formula, symmetry, theory, result
CaO6SrZr2, No. 65, r2SCAN, effective mass of electrons along the crystallographic c axis 0.39 m_0; b-axis electron effective mass 0.69 m_0; electron m* (∥ a) 0.85 m_0
Rb2S3Si, No. 12, r2SCAN+rVV10, electron effective mass me* at 26° from the (001) normal 0.68 m_0; b-axis electron effective mass 0.83 m_0; electron effective mass at 26° from the a axis 2.8 m_0
F4InSc, No. 15, r2SCAN, effective mass of electrons along the crystallographic c axis 1.6 m_0; b-axis electron effective mass 2.1 m_0
Cu2Na2PuS4, No. 12, r2SCAN, electron effective mass at 3° from the a axis 3.1 m_0; b-axis electron effective mass 18 m_0; electron effective mass me* at 3° from the (001) normal 32 m_0
CoGaMgO4, No. 91, r2SCAN+U, effective mass of conduction electrons within the a–b plane 1.1 m_0; effective mass of electrons along the crystallographic c axis 22 m_0
AuLi3Se2, No. 72, r2SCAN, electron m* (∥ a) 0.39 m_0; effective mass of electrons along the crystallographic c axis 0.47 m_0; b-axis electron effective mass 0.54 m_0
Br6SnTl2, No. 87, r2SCAN+rVV10, effective mass of conduction electrons within the a–b plane 0.50 m_0; effective mass of electrons along the crystallographic c axis 0.48 m_0
Cl3FeH4N, No. 1, r2SCAN+U+rVV10, electron m* (∥ a) 15 m_0
CoInSe3Zr, No. 63, r2SCAN, electron m* (∥ a) 0.30 m_0; effective mass of electrons along the crystallographic c axis 2.5 m_0; b-axis electron effective mass 3.6 m_0
C4H10Cl2N2NiO2, No. 14, r2SCAN+rVV10, b-axis electron effective mass 34 m_0; conduction-band effective mass normal to the (001) plane 36 m_0
C18H38N4O8, No. 2, r2SCAN+rVV10, me* at 9° from b 2.8 m_0; me* (11° from a*) 6.3 m_0
Cu2Fr2HfSe4, No. 21, r2SCAN+rVV10, electron m* (∥ a) 0.41 m_0; effective mass of electrons along the crystallographic c axis 0.55 m_0; b-axis electron effective mass 0.88 m_0
BaB4O7, Pmn21, r2SCAN, effective mass of electrons along the crystallographic c axis 1.1 m_0; electron m* (∥ a) 2.4 m_0; b-axis electron effective mass 4.2 m_0
SrNb2O4, Pbcm, r2SCAN, b-axis electron effective mass 0.87 m_0; effective mass of electrons along the crystallographic c axis 0.90 m_0; electron m* (∥ a) 1.3 m_0
NaO8RbRu2, No. 13, r2SCAN, electron effective mass at 6° from [101] 4.9 m_0; b-axis electron effective mass 8.6 m_0; electron effective mass at 16° from [10−1] 16 m_0
K2S6TiU, No. 8, r2SCAN, electron effective mass at 4° from [10−1] 1.7 m_0; b-axis electron effective mass 2.1 m_0; electron effective mass at 22° from [101] 2.8 m_0
Nd4N2S3, C2/m, r2SCAN, b-axis electron effective mass 0.47 m_0; electron effective mass at 8° from the a axis 2.1 m_0; electron effective mass me* at 8° from the (001) normal 6.5 m_0
BaCd2(AsO4)2, R-3, r2SCAN, effective mass of conduction electrons within the a–b plane 0.34 m_0; effective mass of electrons along the crystallographic c axis 0.43 m_0
AcAgOS, P4/nmm, r2SCAN, effective mass of conduction electrons within the a–b plane 0.28 m_0; effective mass of electrons along the crystallographic c axis 0.37 m_0
Rb2WCl6, C2/m, r2SCAN+U+rVV10, b-axis electron effective mass 3.1 m_0; me* (2° from [001]) 4.7 m_0; me* (2° from a*) 49 m_0
Br3H6N2Sc, No. 2, r2SCAN+rVV10, electron effective mass at 3° from the a axis 2.0 m_0; electron effective mass m* along a direction tilted 16° from the reciprocal axis b* 6.1 m_0
C17H14CuN5S, No. 2, r2SCAN+rVV10, electron effective mass at 3° from the a axis 2.1 m_0; electron effective mass m* along a direction tilted 2° from the reciprocal axis b* 4.0 m_0; electron effective mass me* at 2° from the (001) normal 34 m_0
NiO6PdY2, No. 12, r2SCAN+U, me* (9° from a*) 2.2 m_0; b-axis electron effective mass 7.7 m_0; me* (9° from [001]) 8.0 m_0
LaPSe4, P21/m, r2SCAN+rVV10, b-axis electron effective mass 0.44 m_0; electron effective mass at 7° from the a axis 1.1 m_0; electron effective mass me* at 7° from the (001) normal 2.2 m_0